At the PBEsol level, a (010)-oriented orthorhombic ordered ZnS0.5Se0.5 surface in #26 (thickness t = 13.4 Å) shows an electron affinity of 3.95 eV.
At the LDA level, a (11-20)-oriented rhombohedral ZnSiN2 surface in #160 (thickness t = 6.2 Å) shows an electron affinity of 4.32 eV.